{"compound": "Si6GeC3Sn2", "space_group": "P1", "method": "PBEsol", "ρ [g/cm^3]": 4.122, "mean NN distance [angstrom]": 1.932, "cell parameter a [angstrom]": 6.193, "unit-cell edge length b [angstrom]": 6.251, "unit-cell edge length c [angstrom]": 6.396, "average nearest-neighbor distance around Ge (CN = 4) [angstrom]": 2.389}